Simulation summary

Formula	System	Method	Remark	net GPC (Al, 400 °C) [atoms/nm²]	net GPC (Cu, 400 °C) [atoms/nm²]
thermal ALD of CuAl2 on Al/Cu-terminated θ-CuAl2(101) from Cu(acac)2, then Al(CH3)2Cl, then H2	doses: 10 Pa for 2 s then 100 Pa for 10 s then 100 Pa for 10 s, with 5 s purges, acac: acetylacetonate	a mean-field microkinetic model on r²SCAN+rVV10//rev-vdW-DF2 (worse than guessing on published processes)	this model missed its lab check; growth from the precursor alone may be false; the precursor already loosens a ligand as it lands; the model has no sink for the precursor's carbon, so any that stays limits growth; saturation is unsure, as dense layers rebuild the surface; the cycles deposit an excess of the co-reactant's metal, with solid Al2O3 favoured; the co-reactant alone keeps depositing its own metal; not yet steady	220	0.11